Relaxed structures from a DFT study of these cases:
- an O vacancy with added H and OH near the interface of SiO2 on Si(001) (model 3)
- an O vacancy near the interface of SiO2 on Si(001) (model 3)

They can include metastable forms and reference structures, such as a clean host or a free molecule. Learned potentials proposed many of the starting structures, and made any amorphous part.

A periodic cell (H8O69Si133), relaxed in HSE06:
210
Lattice="10.8886 0 0 0 10.8886 0 0.5359 0.1607 30.0152" pbc="T T T"
O 2.822 8.175 0.183
O 8.315 2.696 0.283
Si 1.675 7.076 0.629
Si 1.28 1.271 0.732
Si 4.411 4.082 0.661
Si 3.936 9.301 0.652
Si 7.255 1.545 0.802
Si 7.458 7.365 0.804
Si 9.153 9.079 0.77
Si 9.429 3.761 0.871
Si 2.838 5.399 1.872
Si 2.82 0.015 1.985
Si 8.319 5.506 1.999
Si 0.098 8.182 1.985
Si 5.581 8.202 1.966
Si 5.673 2.742 2.081
Si 8.311 10.829 2.114
Si 0.049 2.606 2.198
Si 4.216 1.369 3.344
Si 1.492 4.081 3.334
Si 4.225 6.758 3.281
Si 6.973 4.152 3.415
Si 9.713 6.78 3.394
Si 1.45 9.552 3.36
Si 6.842 9.561 3.422
Si 9.632 1.257 3.535
Si 2.849 8.146 4.644
Si 2.853 2.732 4.702
Si 0.164 5.427 4.745
Si 5.555 5.464 4.735
Si 8.278 8.162 4.697
Si 5.528 0.035 4.772
Si 8.289 2.731 4.765
Si 0.143 10.837 4.826
Si 1.497 1.374 6.093
Si 6.907 1.392 6.111
Si 4.201 4.094 6.081
Si 9.676 4.074 6.098
Si 1.514 6.813 6.069
Si 6.925 6.823 6.084
Si 4.168 9.516 6.062
Si 9.622 9.493 6.115
Si 8.293 5.443 7.421
Si 2.854 5.46 7.445
Si 11.011 8.144 7.433
Si 5.551 8.188 7.429
Si 2.833 10.885 7.435
Si 8.276 10.901 7.447
Si 11.02 2.717 7.459
Si 5.555 2.751 7.451
Si 4.188 1.379 8.772
Si 9.639 1.367 8.817
Si 1.492 4.087 8.796
Si 6.934 4.102 8.799
Si 4.207 6.831 8.81
Si 9.654 6.789 8.784
Si 1.461 9.529 8.787
Si 6.895 9.556 8.796
Si 2.858 2.735 10.148
Si 11.011 5.432 10.142
Si 5.585 5.47 10.149
Si 8.27 8.161 10.098
Si 5.532 10.939 10.139
Si 8.276 2.741 10.174
Si 2.825 8.194 10.159
Si 11.004 10.884 10.155
Si 1.499 1.364 11.489
Si 6.859 1.411 11.522
Si 4.228 4.109 11.499
Si 9.657 4.101 11.526
Si 1.479 6.786 11.497
Si 6.942 6.83 11.511
Si 9.604 9.508 11.46
Si 4.169 9.602 11.502
Si 11.039 2.716 12.829
Si 10.931 8.106 12.798
Si 5.556 8.236 12.789
Si 8.2 10.855 12.774
Si 5.546 2.805 12.941
Si 2.89 5.463 12.856
Si 8.302 5.472 12.893
Si 2.83 10.944 12.921
Si 9.577 1.328 14.036
Si 1.395 9.459 14.09
Si 1.542 4.066 14.184
Si 4.248 6.907 14.171
Si 6.872 9.542 14.215
Si 4.182 1.456 14.326
Si 6.945 4.18 14.307
Si 9.635 6.815 14.301
Si 10.851 10.769 15.36
Si 8.364 2.704 15.487
Si 11.085 5.405 15.531
Si 2.771 8.192 15.472
Si 5.733 5.774 15.61
Si 8.226 8.208 15.62
Si 5.576 10.961 15.593
Si 3.018 2.999 15.723
O 1.018 0.903 16.082
Si 10.089 3.679 16.741
Si 3.979 9.701 16.748
Si 4.182 4.659 16.833
Si 7.247 1.189 16.879
Si 1.746 6.579 16.854
Si 9.366 9.777 16.878
Si 0.795 2.034 17.217
O 2.31 2.625 17.207
Si 6.858 7.147 17.217
O 2.985 5.648 17.391
O 8.325 10.946 17.388
H 3.084 10.616 17.505
O 4.988 4.053 18.111
H 9.667 4.108 18.087
O 6.729 2.051 18.166
O 0.964 7.172 18.15
Si 5.302 8.586 18.231
O 9.95 9.017 18.209
O 11.193 1.255 18.545
Si 6.286 3.449 18.847
O 7.524 4.504 18.886
Si 10.563 7.706 18.949
O 9.452 6.519 19.061
O 5.987 9.847 19.069
Si 7.877 6.08 19.151
H 4.575 7.684 19.164
Si 10.942 1.269 20.136
O 5.831 3.159 20.351
O 11.086 8.171 20.407
O 9.361 1.219 20.519
Si 5.692 10.421 20.548
O 4.698 0.803 20.637
O 0.689 2.639 20.666
O 7.451 6.36 20.711
O 0.723 10.808 20.747
O 3.267 2.942 21.031
Si 4.736 2.326 21.184
O 7.073 10.895 21.211
O 5.003 9.203 21.318
O 1.642 4.981 21.407
Si 10.959 9.46 21.373
O 3.142 7.253 21.524
Si 8.605 0.246 21.579
Si 1.802 3.36 21.573
O 9.373 9.715 21.588
Si 4.417 8.011 22.198
Si 2.356 6.088 22.338
Si 6.987 6.171 22.26
O 5.577 6.916 22.428
O 5.255 2.453 22.714
O 6.889 4.6 22.675
O 0.78 9.184 22.785
O 8.69 0.887 23.049
O 1.512 2.845 23.07
O 3.476 5.271 23.179
O 7.966 6.904 23.32
O 1.345 6.718 23.423
Si 6.178 3.458 23.589
O 3.858 8.633 23.576
H 1.93 3.26 23.829
Si 0.732 8.104 23.98
H 4.5 8.964 24.213
O 7.213 2.537 24.419
O 10.115 7.795 24.41
Si 8.072 1.171 24.5
O 5.269 4.211 24.692
Si 3.903 5.054 24.708
Si 8.681 7.2 24.734
O 7.164 10.774 24.961
O 2.685 4.174 25.325
O 1.44 8.676 25.293
O 9.308 1.411 25.513
O 4.104 6.443 25.485
O 8.775 5.799 25.553
O 7.951 8.328 25.66
O 5.451 8.772 25.787
Si 6.905 9.52 25.964
H 2.932 10.596 25.994
O 0.764 2.616 26.198
Si 4.563 7.591 26.52
Si 2.198 9.428 26.492
Si 10.148 2.183 26.649
Si 2.03 3.511 26.641
O 9.374 3.571 26.995
Si 9.004 5.154 27.017
O 3.265 8.348 27.112
O 3.157 2.59 27.333
O 5.328 4.134 27.461
O 6.938 10.145 27.461
O 1.634 4.705 27.64
O 5.448 6.823 27.641
O 1.125 9.935 27.597
O 10.215 5.986 27.724
O 5.401 1.428 27.774
O 10.319 1.122 27.867
O 7.639 5.332 27.856
Si 4.593 2.802 28.036
Si 6.065 5.411 28.157
Si 6.164 0.206 28.525
Si 0.598 5.484 28.596
Si 11.022 10.733 28.591
O 9.931 9.698 29.206
O 1.409 6.678 29.316
O 5.103 10.174 29.33
H 7.713 7.284 29.387
O 7.224 0.895 29.519
O 4.407 3.103 29.616
O 10.91 4.433 29.665
H 2.366 2.36 29.759
O 5.818 5.303 29.758
O 0.927 0.347 29.901
